Se vacancy with added N close to the interface between amorphous Al2O3 and the underlying monolayer WSe2, at a depth of 1.6 Å in single-layer WSe2 from interface 1 by HISS (remark: one site in one model; one charge is only metastable; includes a wider rearrangement of the stack; the same calculation in HSE06 missed its lab check) => trap level E_t(+1/0) measured from E_V of the WSe2 monolayer -0.29 eV
a Se vacancy with added Cl near the interface of amorphous HfO2 on monolayer WSe2, 1.6 Å into the monolayer WSe2 from interface 1 by r²SCAN+rVV10 (remark: one site in one model; its depth differs with its charge; the same calculation in HSE06 missed its lab check) => trap level E_t(+1/-1) measured from E_V of the WSe2 monolayer 0.76 eV, trap level E_t(-1/-2) measured from E_V of the WSe2 monolayer 1.06 eV
N-vacancy–H complex near the interface of h-BN on a single WSe2 layer, 1.9 Å into the h-BN from interface 1 by HSE06+D3(BJ) (remark: one site in one model; a metastable level; includes a wider rearrangement of the stack; its depth differs with its charge; this method missed its lab check) => trap level E_t(+2/+1) measured from E_V of the WSe2 monolayer 0.07 eV